Calculated properties

Task: estimate the WC result for Ta2TiC3 (#164).
Answer: density of states N(E) averaged over approximately E_F ± 0.2 eV 0.322 states/eV per atom

Task: estimate the PET-OMAD-S (machine-learned potential) result for Sn2ScIn (#225).
Answer: lowest zone-center optical phonon frequency (negative if imaginary) 64.79 cm^-1

Q: What does GGA-PBEsol give for InGaSe3 (#194) (remark: doubtful)?
A: The Voigt–Reuss–Hill shear modulus is 16.55 GPa, the VRH Young's modulus is 45.65 GPa, the single-crystal elastic constant C11 is 82.24 GPa, the single-crystal elastic constant C12 is 69.72 GPa, the single-crystal elastic constant C13 is 36.83 GPa and the single-crystal elastic constant C33 is 115.2 GPa.

Task: estimate the WC result for K2PtH6 (#225) (biaxial ε_∥ = +2.4%, (110) plane).
Answer: calculated smallest direct gap 4.018 eV

Task: estimate the DFT-LDA result for ZrSi3C2Ge2 (R3m).
Answer: formation energy from the elements 0.09 eV atom⁻¹

Task: estimate the HSE06@PBE result for SnWO5 (#107).
Answer: calculated E_gap 4.03 eV

Q: What does GGA-PBEsol give for Mn2TlS2 (#139)?
A: The lowest zone-center optical phonon frequency (negative if imaginary) is 47.86 cm^-1.

Q: What does r²SCAN give for Hf3NbFe8 (#156) (spin-restricted)?
A: The volume is 13.0 Å³ per atom.